Computed values

DFT (LDA) run on Cr3Ge [Pm-3n], Cu substituting for Ge, 1 in 8 finished: DOS near E_F (about ±0.4 eV) = 0.732 states/eV per atom
rev-vdW-DF2 run on Mn₂FeSn₃ [Cmmm] finished: DOS near E_F (about ±0.4 eV) = 0.670 states/eV per atom, spin polarization P close to the Fermi level = -23.80 %, largest atomic spin magnetic moment = 2.370 μ_B
DFT-r2SCAN run on Ag₂In₃ [C2/m] finished: a-axis length = 10.50 Å, unit-cell edge length b = 3.262 Å, cell parameter along the c axis = 7.183 Å, mass per unit volume = 8.604 g/cc, nearest-neighbor distance averaged over all atoms = 2.935 Å, conventional-cell β = 118.5 deg
DFT-r2SCAN run on (010) CsRb₂LaF₆ surface [C2/m], 14.0 Å slab finished: CBM depth below vacuum = 1.17 eV
SevenNet-l3i5 (machine-learned potential) run on Sr4CaCdP2Bi2 [P4/mmm] finished: C44 = 15.06 GPa, frequency of the highest optical mode at Γ in the computed cell = 393.1 cm⁻¹, Poisson's ratio ν_H in the Hill approximation = 0.294, polycrystalline longitudinal elastic wave velocity v_l = 3.896 km/s, isotropic aggregate V_S = 2.105 km/s, Debye temperature from elastic constants = 213.9 K
HISS run on (11-20) Pd₂CuIn surface [P3m1], 5.8 Å slab finished: DOS near E_F (about ±0.2 eV) = 0.334 states/eV per atom
r²SCAN+D3(BJ) run on SbGaTe3 [P21/m] finished: volume per atom = 33.2 Å3/atom
DFT-r2SCAN run on Ti3Nb3C2N4 [Pm] finished: DOS near E_F (about ±0.4 eV) = 0.378 states/eV per atom
DFT-r2SCAN run on Ge₂Si [Pmm2], point defect P_{Si} (site 1 of 4), 1 of 16 replaced finished: calculated maximum bandgap in the neighbourhood of the Fermi energy = 0.385 eV, calculated electronic gap between occupied and empty levels = 0.000 eV
DFT-PBEsol run on Pd₁₁SiIn₄ [Cm], pair in the close arrangement finished: DOS near E_F (about ±0.4 eV) = 0.383 states/eV per atom
DFT-PBEsol run on ZrTa2MoS8 [Pmm2] finished: DOS near E_F (about ±0.4 eV) = 0.508 states/eV per atom, largest atomic spin magnetic moment = 0.000 μ_B
DFT-PBEsol run on HfSTe [P2/m], atomically thin sheet, 4-layer-thick film finished: work function φ = 5.06 eV
mBEEF run on (110) Mo₂GeSi₃ surface [P4mm], 4.6 Å slab finished: DOS near E_F (about ±0.2 eV) = 0.620 states/eV per atom
DFT-HSE06 run on Co2Si [Pnma], Fe substituting for Si, 1 in 8 (remark: doubtful: it includes the strain energy of another functional's geometry) finished: substitutional energy = 0.10 eV
WC run on VTaMo₂O₁₀ [P4mm], point defect Nb_{Mo}, 1 of 4 replaced finished: DOS near E_F (about ±0.4 eV) = 0.200 states/eV per atom, spin polarization P close to the Fermi level = -3.77 %, net spin magnetization integrated over the cell = 1.74 μ_B, largest atomic spin magnetic moment = 0.758 μ_B
DFT-HSE06 run on (100) HgTl₄S₂ surface [P-1], 11.6 Å slab finished: γ_surf = 0.14 J/m2